Computed values

* single-layer NbOI2 with the NbOI2 structure, at -2% strain along the metal-oxygen chain axis with the other axis held, relaxed from a polar start: r2SCAN+rVV10 (remark: this method missed its lab check; it has no polar well) polar displacement of the metals along the metal-oxygen chain axis 0.000 Å
* NbOI2-structured monolayer NbOBr2, at +4% strain along the metal-oxygen chain axis with the other axis held, relaxed from a polar start: PBEsol (remark: the same calculation in r2SCAN+rVV10 missed its lab check) polar displacement of the metals along the metal-oxygen chain axis 0.227 Å
* an NbOI2-type monolayer of NbOCl2, at +1% biaxial strain, relaxed from a polar start: r²SCAN (remark: the same calculation in r2SCAN+rVV10 missed its lab check) polar displacement of the metals along the metal-oxygen chain axis 0.164 Å